First-principles data

Calculations on a TaBr5 adsorbate on Al-terminated Al3Ta(110) bearing 17.9 Ta atoms nm⁻² (simulation cell of 1.4 nm² in the surface plane) with r2SCAN+rVV10//rev-vdW-DF2 (remark: the same calculation in rev-vdW-DF2 missed its lab check on clean surfaces; an adsorbed state may be short-lived; it may split as it lands) yield an adsorption energy E_ads (negative = bound) of -8.13 eV and a shift in adsorption energy vs. the clean surface (positive if weaker) of -5.49 eV.
With PBEsol on HSE06 geometries, we obtain for Nb on a lattice site in diamond (C) (charge -1, spin 1, about Td symmetry, nucleus: C with 4 C at 1.52 to 1.54 Å, 5.07 Å from the atom with the most spin, mean of 12 alike) a ¹³C isotropic hyperfine parameter a_iso of 2.01 MHz, a b(¹³C) (where A∥ = a + 2b) of 0.09 MHz and a net unpaired spin inside the atomic Voronoi polyhedron of 0.002 electrons.
With rev-vdW-DF2, we obtain for the reaction Co(Me-amd)2* → Co(CH3NC(CH3)NCH2)(Me-amd)* + H* on Co/Si-terminated CoSi(100) precovered with 10.2 H per nm² (1.56 nm² cell, Me-amd: N,N'-dimethylacetamidinate) (remark: this method missed its lab check on clean surfaces' barriers; the barrier may be far too high, as the path may not begin at the reactant's lowest pose; the clean surface was searched harder than the layer; it binds differently on the clean surface) a difference in gas-referenced transition-state energy between the covered and clean surfaces (covered − clean) of 2.78 eV.
Calculations on a substitutional Al impurity at the Ga site complexed with a substitutional Be impurity at the Ga site in monoclinic Ga2O3 (charge 0, spin 1/2, on the Ga site with 4 O at a mean 1.84 Å and the Ga site with 6 O at a mean 2.00 Å, about C1 symmetry, nucleus: O with 1 Be at 1.60 Å and 2 Ga at 1.83 to 1.94 Å, 2.7 Å from the atom with the most spin, the lower in isotropic coupling's size of 2 such) with r2SCAN on HSE06 geometries yield an oxygen-17 quadrupole coupling constant (QCC) of 5.15 MHz and a net unpaired spin inside the atomic Voronoi polyhedron of 0.039 electrons.